First-principles data

- C2GaNiV4 (P-6m2): mBEEF density of states within about 0.2 eV of the Fermi energy 0.540 states/eV per atom
- YInOTe2 (P4/nmm): OFR2 density of states within about 0.2 eV of the Fermi energy 0.388 states/eV per atom